| Crystal | Symmetry | System | Method | Density of states within about 0.2 eV of the Fermi level [states/eV per atom] |
|---|---|---|---|---|
| cubic CdNi4Y | F-43m, no. 216 | - | SCAN+rVV10 | 0.647 |
| trigonal Lu3PBi2 | P-3m1, no. 164 | (0001) in-plane biaxial strain of -2.25%, no out-of-plane cell relaxation | TASK | 0.160 |